{"compound": "Pt₂HfGe", "space_group": "Cmcm", "method": "DFT (r2SCAN)", "ε2^inter(0.5 eV)": 16, "ε2^inter(0.75 eV)": 15, "ε2^inter(1 eV)": 13, "ε2^inter(1.25 eV)": 11, "ε2^inter(1.5 eV)": 15, "ε2^inter(2 eV)": 20}
{"compound": "CoPd2", "space_group": "C2/m", "method": "DFT (r2SCAN)", "stiffness coefficient c44 [GPa]": 63.5, "stiffness coefficient c55 [GPa]": 61.4, "stiffness coefficient c66 [GPa]": 71.4, "stiffness coefficient c15 [GPa]": -28.6, "stiffness coefficient c25 [GPa]": 3.3, "stiffness coefficient c35 [GPa]": 18.0}
{"compound": "C₉H₁₃Cl₂NO₂", "space_group": "P2₁", "method": "r²SCAN+rVV10", "per-atom electron population of the occupied C(2p) states": 2.7, "normalized first moment of the occupied C 2p projected density of states about the VBM [eV]": -4.67, "per-atom electron population of the occupied H(1s) states": 0.7, "normalized first moment of the occupied H 1s projected density of states about the VBM [eV]": -4.57, "per-atom electron population of the occupied O(2p) states": 4.6, "normalized first moment of the occupied O 2p projected density of states about the VBM [eV]": -3.17}
{"compound": "TiCo2Zn", "space_group": "P4/mmm", "method": "DFT (r2SCAN)", "avg. Im ε_inter for λ from 800 to 2500 nm": 15}